RPBE//rev-vdW-DF2 run on reaction Rh(cod)(Cp)* → Rh(cyclo[CH2CH2CHCHCH2CHCHCH])(Cp)* + H* on Rh(111) precovered with 5.1 O per nm², 1.57 nm² cell, cod: 1,5-cyclooctadiene (remark: the reactant is unbound in this method, so this means little) finished: forward activation barrier from the adsorbed reactant = 0.42 eV
r2SCAN+rVV10//rev-vdW-DF2 run on the reaction SiHF* → SiH* + F* on Mo(111) (remark: the same calculation in rev-vdW-DF2 missed its lab check) finished: forward activation barrier from the adsorbed reactant = 0.26 eV
rev-vdW-DF2 run on bond scission in adsorbed SiH3F yielding SiH2F* + H* on the Si/Ti-terminated (131) plane of the C54 polymorph of TiSi2 (Miller indices for a < b < c) (remark: this method missed its lab check) finished: forward activation barrier from the adsorbed reactant = 0.10 eV, transition-state energy referenced to the vapor-phase reactant = -1.20 eV
r2SCAN+rVV10//rev-vdW-DF2 run on reaction Ru(acac)2(CO)2* → Ru(acac)(CO)2* + acac* on Ru(0001) precovered with 1.9 acac per nm², 1.59 nm² cell, acac: acetylacetonate (remark: the same calculation in rev-vdW-DF2 missed its lab check on clean surfaces' barriers; a lower path may have been missed; DFT didn't follow the whole path) finished: forward activation barrier from the adsorbed reactant = 1.09 eV
RPBE//rev-vdW-DF2 run on reaction CH2NCH* → CH2N* + CH* on Ru/Si-terminated CsCl-type RuSi(110) finished: forward activation barrier from the adsorbed reactant = 1.29 eV
rev-vdW-DF2 run on reaction TiCpN* → Ti(Cp)* + N* on N/Ti-terminated TiN(100) (remark: this method missed its lab check) finished: forward activation barrier from the adsorbed reactant = 2.90 eV
rev-vdW-DF2 run on Ta(NH2)Br* dissociation to Ta(NH2)* + Br* over ε-TaN(10-11) with N termination (remark: this method missed its lab check) finished: forward activation barrier from the adsorbed reactant = 0.62 eV
RPBE//rev-vdW-DF2 run on reaction [CH3][N]1[SiH]2[N]([CH3])[C]12[CH3]* → cyclo[C(CH3)(NCH3)N(CH3)SiH]* on Ir(111) (remark: a pose with a barely broken bond is lower; it probably has a faster way to split; further bonds break past the saddle; the top lies below the separated reactants or products) finished: forward activation barrier from the adsorbed reactant = 0.36 eV
rev-vdW-DF2 run on the reaction MoH2Cp2* → MoH2(cyclo[CCHCHCHCH])(Cp)* + H* on Si-terminated tetragonal MoSi2(112) precovered with 15.7 Si per nm², 1.65 nm² cell (remark: this method missed its lab check on clean surfaces' barriers; the surface itself rearranges; the layer rearranges into a lower form than its reference; an adsorbed state may be short-lived; the barrier may be far too high, as the path may not begin at the reactant's lowest pose; the search may have missed a lower arrangement of the layer; the layer is metastable) finished: forward activation barrier from the adsorbed reactant = 2.29 eV